Relaxed structures from a DFT study of the reaction SbH* → Sb* + H* (decomposition of an adsorbed fragment; the group's H moves to a surface Ge atom that is three or more bonds from its site) bridging neighbouring atoms of two dimers in one row (Ge and Ge) on otherwise clean Ge(001)-2×1

They can include metastable forms and reference structures, such as a clean host or a free molecule. Learned potentials proposed many of the starting structures, and made any amorphous part.

A slab (Ge112H33Sb), relaxed in r2SCAN+rVV10 with the first 64 atoms held:
146
Lattice="16.001 0 0 0 16.001 0 0 0 25" pbc="T T F"
H 2 0.829 6
H 6 0.829 6
H 10.001 0.829 6
H 14.001 0.829 6
H 2 3.171 6
H 6 3.171 6
H 10.001 3.171 6
H 14.001 3.171 6
H 2 4.829 6
H 6 4.829 6
H 10.001 4.829 6
H 14.001 4.829 6
H 2 7.171 6
H 6 7.171 6
H 10.001 7.171 6
H 14.001 7.171 6
H 2 8.83 6
H 6 8.83 6
H 10.001 8.83 6
H 14.001 8.83 6
H 2 11.172 6
H 6 11.172 6
H 10.001 11.172 6
H 14.001 11.172 6
H 2 12.83 6
H 6 12.83 6
H 10.001 12.83 6
H 14.001 12.83 6
H 2 15.172 6
H 6 15.172 6
H 10.001 15.172 6
H 14.001 15.172 6
Ge 2 2 7
Ge 6 2 7
Ge 10.001 2 7
Ge 14.001 2 7
Ge 2 6 7
Ge 6 6 7
Ge 10.001 6 7
Ge 14.001 6 7
Ge 2 10.001 7
Ge 6 10.001 7
Ge 10.001 10.001 7
Ge 14.001 10.001 7
Ge 2 14.001 7
Ge 6 14.001 7
Ge 10.001 14.001 7
Ge 14.001 14.001 7
Ge 0 2 8.414
Ge 4 2 8.414
Ge 8.001 2 8.414
Ge 12.001 2 8.414
Ge 0 6 8.414
Ge 4 6 8.414
Ge 8.001 6 8.414
Ge 12.001 6 8.414
Ge 0 10.001 8.414
Ge 4 10.001 8.414
Ge 8.001 10.001 8.414
Ge 12.001 10.001 8.414
Ge 0 14.001 8.414
Ge 4 14.001 8.414
Ge 8.001 14.001 8.414
Ge 12.001 14.001 8.414
Ge 4.058 4.001 9.826
Ge 7.982 4.007 9.833
Ge 12.044 4.008 9.839
Ge 15.978 4 9.825
Ge 4.009 7.994 9.817
Ge 7.945 7.997 9.815
Ge 12.046 7.983 9.801
Ge 15.946 7.998 9.822
Ge 4.058 12.009 9.813
Ge 7.992 12.006 9.822
Ge 12.085 12.015 9.804
Ge 15.994 12.003 9.823
Ge 4.017 15.996 9.836
Ge 7.94 15.998 9.838
Ge 11.988 15.996 9.845
Ge 15.927 15.999 9.827
Ge 1.96 -0.001 11.144
Ge 2.023 3.998 11.143
Ge 1.972 8.003 11.148
Ge 10.005 7.98 11.091
Ge 2.037 12.004 11.145
Ge 10.061 12.07 11.107
Ge 10.011 4.021 11.186
Ge 9.947 15.973 11.204
Ge 6.026 3.99 11.339
Ge 14.019 3.991 11.335
Ge 5.969 7.991 11.307
Ge 13.983 7.997 11.326
Ge 6.016 12.029 11.307
Ge 14.04 12.009 11.321
Ge 13.955 15.99 11.336
Ge 5.978 15.978 11.354
Ge 10.09 10.014 12.351
Ge 1.989 2 12.534
Ge 1.984 5.998 12.531
Ge 2.016 10.004 12.538
Ge 1.987 14.001 12.539
Ge 9.99 2.01 12.554
Ge 9.953 6.057 12.587
Ge 9.937 13.973 12.634
Ge 5.966 10.01 12.712
Ge 5.987 1.988 12.802
Ge 13.985 1.99 12.799
Ge 5.963 6.003 12.791
Ge 13.997 5.994 12.792
Ge 14.014 10.003 12.769
Ge 6.024 13.981 12.846
Ge 13.967 13.992 12.805
Ge 8.164 10.049 13.763
Ge 8.068 1.817 14.148
Ge 0.075 1.863 14.131
Ge 3.896 2.12 14.131
Ge 11.895 2.085 14.142
Ge 11.907 5.835 14.147
Ge 3.887 5.866 14.132
Ge 0.08 6.125 14.134
Ge 0.092 9.877 14.116
Ge 3.934 10.134 14.138
Ge 11.906 10.172 14.051
Ge 3.905 13.861 14.13
Ge 0.066 14.125 14.127
Ge 8.015 6.062 14.197
Ge 11.894 13.809 14.175
Ge 8.079 13.973 14.274
Ge 0.974 3.991 14.92
Ge 3.014 8.007 14.911
Ge 11.145 8.023 14.883
Ge 0.981 12.003 14.92
Ge 10.992 15.942 14.918
Ge 3 15.986 14.917
Ge 8.988 3.93 14.966
Ge 8.69 8.214 15.299
Ge 8.827 11.794 15.342
Ge 3.365 3.992 15.747
Ge 0.621 8.009 15.734
Ge 0.61 15.993 15.742
Ge 11.383 3.963 15.756
Ge 11.365 11.922 15.782
Ge 3.376 12.001 15.751
Ge 8.626 15.952 15.759
H 6.398 9.962 16.588
Sb 7.98 9.998 17.273

A slab (Ge112H33Sb), relaxed in r2SCAN+rVV10 with the first 64 atoms held:
146
Lattice="16.001 0 0 0 16.001 0 0 0 25" pbc="T T F"
H 2 0.829 6
H 6 0.829 6
H 10.001 0.829 6
H 14.001 0.829 6
H 2 3.171 6
H 6 3.171 6
H 10.001 3.171 6
H 14.001 3.171 6
H 2 4.829 6
H 6 4.829 6
H 10.001 4.829 6
H 14.001 4.829 6
H 2 7.171 6
H 6 7.171 6
H 10.001 7.171 6
H 14.001 7.171 6
H 2 8.83 6
H 6 8.83 6
H 10.001 8.83 6
H 14.001 8.83 6
H 2 11.172 6
H 6 11.172 6
H 10.001 11.172 6
H 14.001 11.172 6
H 2 12.83 6
H 6 12.83 6
H 10.001 12.83 6
H 14.001 12.83 6
H 2 15.172 6
H 6 15.172 6
H 10.001 15.172 6
H 14.001 15.172 6
Ge 2 2 7
Ge 6 2 7
Ge 10.001 2 7
Ge 14.001 2 7
Ge 2 6 7
Ge 6 6 7
Ge 10.001 6 7
Ge 14.001 6 7
Ge 2 10.001 7
Ge 6 10.001 7
Ge 10.001 10.001 7
Ge 14.001 10.001 7
Ge 2 14.001 7
Ge 6 14.001 7
Ge 10.001 14.001 7
Ge 14.001 14.001 7
Ge 0 2 8.414
Ge 4 2 8.414
Ge 8.001 2 8.414
Ge 12.001 2 8.414
Ge 0 6 8.414
Ge 4 6 8.414
Ge 8.001 6 8.414
Ge 12.001 6 8.414
Ge 0 10.001 8.414
Ge 4 10.001 8.414
Ge 8.001 10.001 8.414
Ge 12.001 10.001 8.414
Ge 0 14.001 8.414
Ge 4 14.001 8.414
Ge 8.001 14.001 8.414
Ge 12.001 14.001 8.414
Ge 7.941 -0.001 9.833
Ge 12.014 -0.001 9.839
Ge 15.947 0.001 9.819
Ge 4.05 3.999 9.827
Ge 7.976 4.007 9.835
Ge 12.065 4.007 9.836
Ge 15.996 3.996 9.819
Ge 3.981 7.99 9.808
Ge 7.934 8.002 9.822
Ge 12.036 7.998 9.826
Ge 15.955 7.998 9.818
Ge 4.03 12.011 9.806
Ge 7.976 11.998 9.825
Ge 12.078 11.999 9.826
Ge 15.999 12.006 9.815
Ge 4.019 15.996 9.829
Ge 9.979 8.005 11.137
Ge 10.032 12.052 11.139
Ge 1.974 15.998 11.144
Ge 2.023 4.009 11.159
Ge 10.025 4.01 11.161
Ge 1.965 7.997 11.167
Ge 2.022 11.989 11.157
Ge 9.965 15.997 11.171
Ge 13.985 0.001 11.328
Ge 6.019 3.994 11.341
Ge 14.046 3.994 11.327
Ge 5.942 7.969 11.284
Ge 13.997 7.995 11.325
Ge 5.99 12.026 11.288
Ge 14.055 12.012 11.32
Ge 5.98 15.981 11.345
Ge 1.999 1.995 12.527
Ge 2.024 5.994 12.548
Ge 2.045 10.002 12.544
Ge 10.154 10.024 12.49
Ge 2.001 14.001 12.531
Ge 10.007 2.014 12.555
Ge 9.98 6.037 12.564
Ge 9.978 14.005 12.586
Ge 5.841 9.996 12.662
Ge 5.98 1.987 12.798
Ge 14.028 1.997 12.794
Ge 5.907 6.003 12.799
Ge 14.072 5.991 12.785
Ge 14.109 10.004 12.763
Ge 6.003 13.977 12.821
Ge 14.027 14.007 12.786
Ge 8.012 9.971 13.779
Ge 8.069 1.806 14.137
Ge 0.109 1.875 14.14
Ge 3.898 2.129 14.136
Ge 11.935 2.11 14.129
Ge 11.962 5.829 14.093
Ge 8.012 5.998 14.128
Ge 0.155 9.841 14.148
Ge 12.037 10.197 14.101
Ge 3.907 13.855 14.133
Ge 11.941 13.871 14.116
Ge 0.106 14.124 14.14
Ge 3.848 5.945 14.164
Ge 0.132 6.165 14.161
Ge 3.877 10.044 14.161
Ge 8.096 14.015 14.189
Ge 1.014 4.015 14.902
Ge 11.291 8.02 14.885
Ge 1.027 11.989 14.901
Ge 3.014 15.99 14.916
Ge 11.021 15.983 14.911
Ge 9.008 3.906 14.958
Ge 8.832 8.064 15.244
Ge 8.994 11.899 15.212
Ge 3.214 7.998 15.36
Ge 3.389 4.017 15.725
Ge 11.413 3.987 15.736
Ge 3.411 11.972 15.724
Ge 8.643 15.944 15.749
Ge 0.626 15.999 15.748
Ge 0.662 8.008 15.813
Ge 11.483 12 15.755
Sb 7.538 10.043 16.453
H 3.923 8.003 16.735

A slab (Ge112H33Sb), relaxed in r2SCAN+rVV10 with the first 64 atoms held:
146
Lattice="16.001 0 0 0 16.001 0 0 0 25" pbc="T T F"
H 2 0.829 6
H 6 0.829 6
H 10.001 0.829 6
H 14.001 0.829 6
H 2 3.171 6
H 6 3.171 6
H 10.001 3.171 6
H 14.001 3.171 6
H 2 4.829 6
H 6 4.829 6
H 10.001 4.829 6
H 14.001 4.829 6
H 2 7.171 6
H 6 7.171 6
H 10.001 7.171 6
H 14.001 7.171 6
H 2 8.83 6
H 6 8.83 6
H 10.001 8.83 6
H 14.001 8.83 6
H 2 11.172 6
H 6 11.172 6
H 10.001 11.172 6
H 14.001 11.172 6
H 2 12.83 6
H 6 12.83 6
H 10.001 12.83 6
H 14.001 12.83 6
H 2 15.172 6
H 6 15.172 6
H 10.001 15.172 6
H 14.001 15.172 6
Ge 2 2 7
Ge 6 2 7
Ge 10.001 2 7
Ge 14.001 2 7
Ge 2 6 7
Ge 6 6 7
Ge 10.001 6 7
Ge 14.001 6 7
Ge 2 10.001 7
Ge 6 10.001 7
Ge 10.001 10.001 7
Ge 14.001 10.001 7
Ge 2 14.001 7
Ge 6 14.001 7
Ge 10.001 14.001 7
Ge 14.001 14.001 7
Ge 0 2 8.414
Ge 4 2 8.414
Ge 8.001 2 8.414
Ge 12.001 2 8.414
Ge 0 6 8.414
Ge 4 6 8.414
Ge 8.001 6 8.414
Ge 12.001 6 8.414
Ge 0 10.001 8.414
Ge 4 10.001 8.414
Ge 8.001 10.001 8.414
Ge 12.001 10.001 8.414
Ge 0 14.001 8.414
Ge 4 14.001 8.414
Ge 8.001 14.001 8.414
Ge 12.001 14.001 8.414
Ge 7.962 0 9.827
Ge 15.936 0.001 9.821
Ge 4.075 4.003 9.833
Ge 8 4.002 9.828
Ge 12.044 4.006 9.838
Ge 15.978 4.001 9.833
Ge 4.001 7.992 9.813
Ge 7.969 8 9.814
Ge 12.016 7.994 9.823
Ge 15.926 8 9.823
Ge 4.041 12.012 9.801
Ge 8.003 12.002 9.819
Ge 12.048 12.002 9.829
Ge 15.961 12 9.82
Ge 4.036 15.997 9.837
Ge 12.002 15.997 9.828
Ge 1.972 0.007 11.137
Ge 2.037 3.998 11.144
Ge 1.959 7.99 11.142
Ge 2.014 12 11.121
Ge 10.018 4.015 11.188
Ge 9.984 7.97 11.168
Ge 10.024 11.998 11.18
Ge 9.974 15.972 11.182
Ge 6.007 0.005 11.344
Ge 13.967 0.008 11.319
Ge 6.051 4.005 11.34
Ge 14.019 4.012 11.339
Ge 5.977 7.964 11.267
Ge 13.97 7.99 11.334
Ge 6.009 12.047 11.266
Ge 14.016 11.993 11.336
Ge 1.999 1.995 12.543
Ge 10.009 1.99 12.535
Ge 1.995 5.998 12.545
Ge 2.02 10.01 12.515
Ge 10.206 9.972 12.52
Ge 2.001 13.991 12.51
Ge 10.033 6.005 12.602
Ge 5.979 10.005 12.613
Ge 9.973 13.98 12.594
Ge 6.043 2.007 12.81
Ge 13.976 2.003 12.787
Ge 6.034 6.019 12.804
Ge 13.945 5.998 12.814
Ge 13.955 9.991 12.794
Ge 6.089 13.996 12.804
Ge 13.958 14.012 12.77
Ge 8.096 10.057 13.814
Ge 3.956 14.012 14.048
Ge 0.069 1.887 14.118
Ge 11.903 2.122 14.143
Ge 3.939 2.159 14.125
Ge 3.935 5.859 14.119
Ge 0.059 6.122 14.116
Ge 0.069 9.831 14.074
Ge 3.983 10.009 14.063
Ge 0.06 14.165 14.079
Ge 8.13 1.877 14.15
Ge 11.886 6.04 14.196
Ge 8.093 6.119 14.222
Ge 11.942 9.98 14.229
Ge 11.912 13.835 14.152
Ge 8.132 14.055 14.241
Ge 2.988 0.072 14.936
Ge 0.975 4.008 14.918
Ge 3.003 7.95 14.934
Ge 0.769 11.997 14.916
Ge 11.022 15.977 14.919
Ge 9.076 3.999 14.96
Ge 9.08 8.155 15.307
Ge 8.998 11.929 15.262
Ge 3.247 12.012 15.268
Ge 0.591 0.006 15.729
Ge 3.373 4.01 15.742
Ge 11.451 4.044 15.702
Ge 0.603 7.999 15.729
Ge 11.576 8.004 15.728
Ge 8.647 0.004 15.768
Ge 11.5 11.939 15.759
Sb 7.546 9.995 16.447
H 3.626 11.999 16.756
